r2SCAN+rVV10 predicts that amorphous Ti61Ta33Nb6 oxide (remark: a learned potential made the glass; this method failed its lab check; its conductivities tend to be low) has a Allen-Feldman thermal conductivity (600 K) of 1.10 W/(m K).
r2SCAN+rVV10 predicts that amorphous Zr45Sc29Ta19Mg7 oxide (remark: a learned potential made the glass; this method failed its lab check; its conductivities tend to be low) has a Allen-Feldman thermal conductivity (100 K) of 0.468 W/(m K), a Allen-Feldman thermal conductivity (150 K) of 0.677 W/(m K), a Allen-Feldman thermal conductivity (200 K) of 0.827 W/(m K), a Allen-Feldman thermal conductivity (250 K) of 0.932 W/(m K), a Allen-Feldman thermal conductivity (400 K) of 1.10 W/(m K) and a Allen-Feldman thermal conductivity (500 K) of 1.14 W/(m K).